We ran HSEsol on the (110) surface of Sr2CaMg3 (P4/mmm, No. 123) (11.5 Å thick film) (remark: doubtful: it includes the strain energy of another functional's geometry) and found that its surface energy γ is 0.5 J m⁻². When the (001) surface of LaAs2 (P21/c) (5.1 Å film) is calculated with DFT-r2SCAN, the surface energy γ is 1.0 J m⁻². We ran DFT-r2SCAN on the (110) surface of TiV2Ru (F-43m, No. 216) (10.6 Å thick film) and found that its surface energy γ is 2.6 J m⁻². When the (001) surface of Hf2TiC2 (C2/m) (5.9 Å film) is calculated with PET-OMat-S (machine-learned potential), the surface energy γ is 1.8 J m⁻².